Computed values

## HgInAsSe in R3m, +2.25% shear strain between [1-100] and [11-20]
DFT (PBEsol) results
mean nearest-neighbour (NN) spacing: 2.602 Å
shortest Se–neighbor distance in the first coordination shell: 2.632 Å
maximum first-shell bond length around selenium: 2.709 Å

## orthorhombic Co1 Ge2 in Cmce, +1% uniaxial strain along [100]
DFT (PBEsol) results
atomic volume: 14.1 Å³ per atom

## Hg2CdO3 in Cmc21
DFT (PBEsol) results
remark: without LO-TO splitting
highest-frequency Γ mode without LO–TO splitting: 443 cm^-1

## tetragonal Br1 I1 O8 Rb2 in I-4m2
MACE-MPA-0+D3(BJ) (machine-learned potential) results
remark: without LO-TO splitting
highest-frequency Γ mode without LO–TO splitting: 823 cm^-1

## tetragonal Ag1 Gd1 Se2 in I4_1md
HSE12 results
calculated energy band gap: 1.73 eV

## tetragonal Pd8 Zr1 in I4/mmm
MS-B86bl results
E_f: -0.44 eV per atom

## orthorhombic Cl2 Ti1 in Fmm2, +1% biaxial strain in the (010) plane
rVV10 results
hole effective mass (harmonic mean over directions): 1.395 mₑ
strain-induced change in total energy: 1.905 meV per atom
mean in-plane stress (negative in compression): 1.519 GPa

## rhombohedral As1 Hf1 Mg2 O6 in R3
DFT (PBEsol) results
atomic volume: 10.9 Å³ per atom